CaMn₂Ni₃ (P6/mmm) by r2SCAN meta-GGA => density 5.95 g/cm³, cohesive energy 3.88 eV/atom, states at Fermi level 0.298 per eV per atom
SnSe (P4/nmm) by GGA-PBE => density 5.55 g/cm³, energy above competing phases 144 meV/atom, cohesive energy 3.19 eV/atom; vs measured: SnSe (Pnma): cohesive energy 619 kJ/mol (heats of formation); SnSe (orthorhombic, Pnma): density 6.18 g/cm³